LDA+SOC predicts that NbS (space group P-6m2) has a density of states within about 0.4 eV of the Fermi level of 0.581 states/eV per atom.
DFT-PBEsol gives Ga₂NiRh₃ (space group P-3m1, No. 164) a transverse speed of sound in a polycrystal of 2.578 km/s and an elastic Debye temperature of 367.5 K.
DFT-HSE06 predicts that the (10-10) surface of Na3Ba3PBi2 (space group P-62m) (14.5 Å film) has a mean distance to the nearest neighbour of 3.241 Å, a distance between the film's outermost nuclei of 12.96 Å and a shortest distance between two atoms of 3.112 Å.
DFT-HSE06 predicts that a neutral aluminum vacancy in Al₂SrBa₂As₄ (space group P-1, No. 2) (simulation box of 36 atoms) (remark: doubtful) has a net spin moment of the cell of 0.500 μB and a largest spin moment on one atom of 0.070 μB.
SevenNet-0 (machine-learned potential) gives a (110)-oriented surface of Bi₃AgO₄Br₂ (space group Amm2, No. 38) (slab thickness = 5.9 Å) a surface energy of 0.4 J/m².
DFT (LDA) predicts that Co₇PdSi₂Ge₂ (space group Pm, No. 6) has a density of states within about 0.4 eV of the Fermi level of 1.072 states/eV per atom, a spin polarisation near the Fermi level of -14.13 % and a largest spin moment on one atom of 0.410 μB.
DFT-HSE06 gives Cu₂PdNi₅Mg₈ (space group P2/m, No. 10) a theoretical band gap of 0.0 eV.
PET-OMat-S (machine-learned potential) gives Sn₄CdSe₅ (space group I4/mmm, No. 139) a bulk modulus of 44 GPa.
r²SCAN+SOC predicts that a neutral tin vacancy in BiSn₂Ba₃O₉ (space group P-3m1, No. 164) (simulation box of 30 atoms) (remark: doubtful: a missing or small moment may come from starting with too little spin, or none) has a density of states within about 0.4 eV of the Fermi level of 0.534 states/eV per atom.
DFT-PBEsol predicts that a (100)-oriented surface of Ir₂LaB₂C (space group I4/mmm, No. 139) (slab thickness = 5.8 Å) has a work function of 4.3 eV.
MACE-MPA-0 (machine-learned potential) predicts that a neutral platinum-on-hafnium antisite defect (next to 1 S and 5 Se) in a sheet of Pt₃Hf₂S₇Se₃ (relative to the pure elements, supercell of 30 atoms) (remark: doubtful) has a formation energy of 3.2 eV.
DFT-HSE06 predicts that the (010) surface of WVO4 (space group Pbcn) (5.5 Å film) (remark: not the ground state) has an ionization potential of 5.9 eV.
DFT-r2SCAN predicts that mercury incorporated on the cadmium sublattice (site 5 of 5) in Zn₃Cd₅S₆Te₂ (space group R3m, No. 160) (1 of 15 replaced) has a lattice constant a of 4.121 Å, a lattice constant c of 82.57 Å, a mean distance from the doped site to its 4 nearest neighbours of 2.568 Å and a change in volume per atom of 0.085 %.
DFT-PBEsol gives a neutral titanium-on-nickel antisite defect (13-fold site) in Al₃Ni₂Co₄Ti₃ (space group P4mm, No. 99) (simulation box of 48 atoms) (remark: doubtful) a net spin moment of the cell of 0.120 μB and a largest spin moment on one atom of 0.144 μB.
DFT-r2SCAN gives the (110) surface of CaMgLa2 (space group P4/mmm) (14.1 Å film) a density of states within about 0.2 eV of the Fermi level of 0.959 states/eV per atom.
DFT (LDA) gives Ir₄P₃N₅ (space group P1, No. 1) (remark: doubtful) a hole mass (harmonic mean over directions) of 0.454 m_e.